First-principles data

GGA-PBEsol predicts that gallium substituting for boron (Ga_B) in BNi2 (I4/mcm, #140) (sublattice concentration 1/8) has a substitution energy of 1.49 eV. r²SCAN predicts that W substituting for Ta (site 2 of 2) in TaNb3P4 (Cm) (1 in 4) has a substitution energy of 1.17 eV. HSE predicts that N substituting for O (6-fold site) in Ca4O3F2 (C2/m) (1 in 9) has a substitution energy of 5.60 eV. HSE gives Zr substituting for Sc in Y5Sc4In4 (P-1) (1 in 8) (remark: doubtful: it includes the strain energy of another functional's geometry) a substitution energy of 0.33 eV. BEEF-vdW gives magnesium substituting for strontium (Mg_Sr) in AsPd2PtSr (C2/m, #12) (sublattice concentration 1/6) (remark: doubtful: it includes the strain energy of another functional's geometry) a substitution energy of 1.67 eV. SevenNet-0 (machine-learned potential) gives Na substituting for W in WP2 (Cmc21) (1 in 12) a substitution energy of 1.39 eV. PET-OMat-S+D3(BJ) (machine-learned potential) predicts that iron substituting for silicon (Fe_Si) in CdI2-type S2Si (sublattice concentration 1/9) has a substitution energy of 0.84 eV. MACE-MPA-0 (machine-learned potential) predicts that molybdenum substituting for niobium (Mo_Nb) in C4Hf4Nb (I4/m, #87) (sublattice concentration 1/4) has a substitution energy of 0.42 eV. r2SCAN+D3(BJ)-ATM gives niobium substituting for titanium (Nb_Ti) in RhTiZn (P-3m1, #164) (sublattice concentration 1/12) a substitution energy of 1.04 eV. r²SCAN predicts that Hf substituting for La (14-fold site) in La3Ir2 (R-3) (1 in 18) has a substitution energy of 0.12 eV. rev-vdW-DF2 predicts that aluminum substituting for tin (Al_Sn) (next to 6 S) in S3SeSn2 (P3m1, #156) (sublattice concentration 1/8) has a substitution energy of -0.68 eV. PET-OMat-S (machine-learned potential) gives strontium substituting for lanthanum (Sr_La) in LaNiP2V (I-4m2, #119) (sublattice concentration 1/5) a substitution energy of 0.66 eV. SevenNet-l3i5+D3(BJ) (machine-learned potential) predicts that sulfur substituting for oxygen (S_O) (next to 2 Al, 1 Mg and 1 Zn) in Al4MgO8Zn (R3m, #160) (sublattice concentration 1/16) has a substitution energy of 4.95 eV. PET-OMat-S+D3(BJ) (machine-learned potential) gives germanium substituting for bismuth (Ge_Bi) in Bi2Se6Sr3 (R-3m, #166) (sublattice concentration 1/6) a substitution energy of 0.83 eV. r²SCAN gives Ni substituting for Cu in CuSnSb (F-43m) (1 in 8) (remark: doubtful) a substitution energy of -0.48 eV. r2SCAN-L predicts that tellurium substituting for phosphorus (Te_P) in GaPSr (Pnma, #62) (sublattice concentration 1/8) (remark: doubtful: it includes the strain energy of another functional's geometry) has a substitution energy of 0.34 eV. GGA-PBEsol predicts that iron substituting for aluminum (Fe_Al) (next to 6 Al, 1 Co, 1 Cu and 3 Rh) in Al6CoCu2Rh (P3m1, #156) (sublattice concentration 1/18) has a substitution energy of 1.97 eV. r²SCAN predicts that hafnium substituting for vanadium (Hf_V) in AlNb2V3 (R-3m, #166) (sublattice concentration 1/12) has a substitution energy of 0.88 eV. SevenNet-0 (machine-learned potential) predicts that palladium substituting for rhodium (Pd_Rh) (site 1 of 3) in B4Ir3Rh3Sc2 (P2/m, #10) (sublattice concentration 1/6) has a substitution energy of 0.21 eV. AM05 predicts that S substituting for O (2-fold site) in Al5N3O3 (Pmm2) (1 in 12) (remark: doubtful: it includes the strain energy of another functional's geometry) has a substitution energy of 3.19 eV. rVV10 predicts that phosphorus substituting for sulfur (P_S) in Ge2S2Se8Sn3 (P-3m1, #164) (sublattice concentration 1/6) has a substitution energy of 1.66 eV. PET-OMat-S (machine-learned potential) gives Na substituting for Ca (next to 5 Ca, 8 Mg and 1 Sc) in Ca3Mg4Sc (P4/mmm) (1 in 12) a substitution energy of 0.54 eV. SevenNet-l3i5 (machine-learned potential) predicts that phosphorus substituting for carbon (P_C) (site 6 of 6) in C3GeSi (Cm, #8) (sublattice concentration 1/18) has a substitution energy of -0.87 eV. GGA-PBEsol gives strontium on a lattice site (Sr_Bi) in rhombohedral Bi (R-3m, #166) (sublattice concentration 1/32) (remark: doubtful) a substitution energy of -1.10 eV.